- YNiAs in P63/mmc: r2SCAN shear modulus 55 GPa, elastic modulus (E) 144 GPa
- rock-salt aluminum nitride: r2SCAN shear modulus 240 GPa, elastic modulus (E) 558 GPa [lab value: AlN (P63mc): shear modulus = 131 GPa (ceramic, average over several tests, plate impact tests); AlN (hexagonal, P63mc): Young's modulus = 350 GPa (ceramic, approximate)]
- In3Te4Br in Cc: r2SCAN+rVV10 shear modulus 11 GPa, elastic modulus (E) 27 GPa
- N6NiSc2Ti3 in C2/m, no. 12: r2SCAN shear modulus 92 GPa, elastic modulus (E) 244 GPa
- Sr2MnO4 in I4/mmm: r2SCAN+U shear modulus 85 GPa, elastic modulus (E) 212 GPa
- FeMoO4Sr in Pmc2_1, no. 26: r2SCAN+U shear modulus 84 GPa, elastic modulus (E) 216 GPa
- BaF11FeMn3 in P6_3, no. 173: r2SCAN shear modulus 19 GPa, elastic modulus (E) 53 GPa
- D022 Pt3Ta: r2SCAN shear modulus 118 GPa, elastic modulus (E) 312 GPa
- Si16TaW7 in I4/mmm, no. 139: r2SCAN shear modulus 190.6 GPa, elastic modulus (E) 448 GPa
- FeMnO6Ru in P312, no. 149: r2SCAN+U shear modulus 105 GPa, elastic modulus (E) 269 GPa
- VCoAl2 in P4/mmm: r2SCAN shear modulus 104 GPa, elastic modulus (E) 256 GPa
- O7Rb2Se2 in P1, no. 1: r2SCAN shear modulus 8 GPa, elastic modulus (E) 21 GPa